DFT results

Compound & Symmetry & Case & Theory & Isomer shift (IS) at the Sb site relative to InSb [mm/s] & eQV_zz(Sb) [mm/s] & Principal component of the electric field gradient at the antimony site [×10²¹ V/m²] & (V$_{xx}$ − V$_{yy}$)/V$_{zz}$ at the Sb site \\
\hline
rhombohedral Sb$_2$Se$_3$ & R$\bar{3}$m & 121Sb nuclear gamma resonance (NGR) spectrum & r2SCAN+rVV10 & -7.25 & 0.39 & -0.90 & 0.00 \\
NaLi$_{2}$SbCl$_{8}$ & P$\bar{1}$ & Sb-121 Moessbauer spectrometry & r2SCAN+rVV10 & 4.35 & 1.91 & -4.36 & 0.96 \\
YSbS$_3$ & P2$_1$/m & 121Sb nuclear gamma resonance (NGR) spectrum & r2SCAN+rVV10 & -5.94 & 6.97 & -15.9 & 0.36 \\
SnSbBS$_4$ & P2$_1$ & 121Sb nuclear gamma resonance (NGR) spectrum & r2SCAN+rVV10 & -5.08 & 9.68 & -22.1 & 0.18 \\